First-principles data

According to LAK, delta′-NbN [P63/mmc] (+1.12% shear strain between [0001] and [1-100]) has a density of states within about 0.2 eV of the Fermi level of 0.165 states/eV per atom and a mean Fermi velocity of 4.503 10⁵ m/s.
At the MS-PBEl level, SrBi$_{2}$O$_{6}$ [P$\bar{3}$1m] (at 2.5 GPa) shows a hole mass (harmonic mean over directions) of 4.085 m_e.
According to DFT-LDA, Cd$_{6}$S$_{5}$Te [C2] (remark: doubtful: it includes the strain energy of another functional's geometry) has an energy of formation of -0.60 eV per atom.
At the vdW-DF-C09 level, HfMoVS$_{6}$ [P312] shows a density of states within about 0.2 eV of the Fermi level of 0.623 states/eV per atom and a largest spin moment on one atom of 0.001 μB.
According to GLLB-SC, CB4Cl6O [R3m] (at 0.5 GPa) (remark: doubtful) has a hole mass (harmonic mean over directions) of 4.716 m_e.
According to DFT (PBEsol), Li [I4/mmm] (remark: doubtful) has a mean distance from the Li site to its 12 nearest neighbours of 3.052 Å.
According to r2SCAN meta-GGA, Nb2Ge [I4/mmm] has a volume of 17.1 Å³ per atom.
According to PET-OMAD-S (machine-learned potential), AlTeS [P2$_{1}$/c] has a volume of 22.6 Å³ per atom.
At the DFT (PBEsol) level, GdAgSe$_{2}$ [I4$_{1}$md] (at 6 GPa) shows a volume of 21.8 Å³ per atom.
According to r2SCAN meta-GGA, LaCoSb [I41md] has an elastic constant C33 of 134.9 GPa, an elastic constant C44 of 9.22 GPa, a Poisson's ratio (Hill average) of 0.401, a longitudinal speed of sound in a polycrystal of 3.951 km/s, a transverse speed of sound in a polycrystal of 1.605 km/s and an elastic Debye temperature of 188.3 K.
At the HSE06 hybrid DFT level, KMg4Sb3 [R-3m] shows a computed band gap of 1.18 eV.
At the HSE06 hybrid DFT level, GeMo2C2Sn [I-4m2] shows a computed band gap of 0.00 eV.
According to PET-OMat-S (machine-learned potential), W$_{5}$Mo [C2/m] (+1.2% biaxial strain in the (100) plane) has a volume of 16.3 Å³ per atom.
At the r2SCAN meta-GGA level, WAlS$_{4}$ [Cmmm] shows a density of 4.935 g/cm³, a mean distance to the nearest neighbour of 2.351 Å, a lattice constant a of 7.909 Å, a lattice constant b of 8.421 Å, a lattice constant c of 3.426 Å and a mean distance from the S site to its 3 nearest neighbours of 2.392 Å.
At the rSCAN level, W$_{4}$Ru$_{5}$Al [P4/mmm] shows a density of states within about 0.2 eV of the Fermi level of 0.823 states/eV per atom.
At the HSE06+D3 level, SiH4 [I-43m] shows a density of 0.758 g/cm³, a mean distance to the nearest neighbour of 1.481 Å and a mean distance from the H site to its first shell of neighbours of 1.481 Å.
Experiment gives Mg2SiO4 (forsterite, Pnma) a band gap of 8.7 eV (300 K, normal-incidence specular reflectance). According to vdW-DF3-opt2, magnesium orthosilicate [Cmc2$_{1}$] has a computed smallest direct gap of 4.968 eV.
At the vdW-DF-cx level, Pt$_{5}$Au [P4/mmm] shows a density of states within about 0.2 eV of the Fermi level of 1.478 states/eV per atom.
At the HSE06 hybrid DFT level, CaAsP2 [P-1] shows a computed band gap of 1.06 eV.
According to SevenNet-0 (machine-learned potential), La$_{2}$YIn$_{3}$Se$_{6}$ [C2/m] has a volume of 30.7 Å³ per atom.
At the r2SCAN meta-GGA level, Cs$_{2}$TcFCl$_{5}$ [I4mm] shows an energy of formation of -1.72 eV per atom.
According to DFT (PBEsol), LiGe$_{2}$ [R$\bar{3}$m] (+3% uniaxial strain along [0001], other dimensions held) has a density of states within about 0.2 eV of the Fermi level of 0.351 states/eV per atom, a mean Fermi velocity of 7.387 10⁵ m/s, an energy relative to the unstrained cell of 2.422 meV/atom and a uniaxial stress, positive in tension of 1.373 GPa.
At the HSE06 hybrid DFT level, In$_{5}$Al$_{3}$P$_{4}$Sb$_{4}$ [R3m] shows a computed band gap of 0.23 eV.
At the HSE03 level, Rh$_{5}$TlAl$_{4}$ [P4/mmm] (+1.2% shear strain between [100] and [001]) shows a density of states within about 0.2 eV of the Fermi level of 0.224 states/eV per atom, an energy relative to the unstrained cell of 0.318 meV/atom and a shear stress of 0.612 GPa.